| formula | symmetry | method | L* (CIELAB colour) | CIE 1976 a* coordinate | CIELAB b* | C* (CIELAB color) |
|---|---|---|---|---|---|---|
| In5RhY | P4/mmm | r²SCAN | 81 | 0.00 | -1 | 1 |
| Y2Mg3Ga4 | Cmce | r²SCAN | 83 | -1 | 1 | 1 |
| Bi4Hf | P4/mcc | r²SCAN+rVV10 | 81 | 2 | 1 | 3 |
| AlZn2La | Amm2 | r²SCAN | 84 | 0.00 | 0.00 | 0.00 |
| Heusler TmAu2In | Fm-3m | r²SCAN | 91 | -4 | 15 | 16 |
| Au15Pt | P-6m2 | r²SCAN | 81 | 3 | 6 | 7 |
| Bi2In8Zn | Immm | r²SCAN | 93 | 0.00 | 1 | 1 |
| ErIrGa | Pnma | r²SCAN | 77 | 0.00 | 1 | 1 |
| ordered Mg0.75Zn0.25Ag3 | P4/mmm | r²SCAN | 95 | -1 | 27 | 27 |
| CuZrY | Cmcm | r²SCAN | 80 | 1 | 2 | 2 |
| Zn3Pt4Ca2Ge | P-4m2 | r²SCAN | 82 | -1 | 5 | 5 |
| InAgBa2 | P4/mmm | r²SCAN | 72 | 5 | -8 | 9 |
| Al2La3Sr | Pmc2_1 | r²SCAN | 81 | -2 | 1 | 2 |
| ordered HfIn0.8Al0.2 | P4/mmm | r²SCAN | 75 | 0.00 | 3 | 3 |
| LaScNi2Ga2 | P-3m1 | r²SCAN | 74 | 5 | 0.00 | 5 |
| Zn2Ca3P4 | C2/m | r²SCAN | 65 | 0.00 | -6 | 6 |
| Pt3Ir3Hf2 | Pmmm | r²SCAN | 74 | 4 | -6 | 7 |
| Co2LaGeB | I4mm | r²SCAN | 72 | 7 | -3 | 8 |
| Au2ZnSb | C2/m | r²SCAN | 90 | 0.00 | 4 | 4 |
| ZnCuRu2 | P4mm | r²SCAN | 84 | -1 | -1 | 1 |
| Sr2MgGa | P4/mmm | r²SCAN | 83 | -2 | 2 | 3 |
| IrRhHf2 | Pmmn | r²SCAN | 73 | 3 | 5 | 6 |
| Bi4Ca2Ba3 | C2/m | r²SCAN+rVV10 | 71 | -2 | 0.00 | 2 |
| V3Al2 | C2/c | r²SCAN | 80 | 0.00 | 1 | 1 |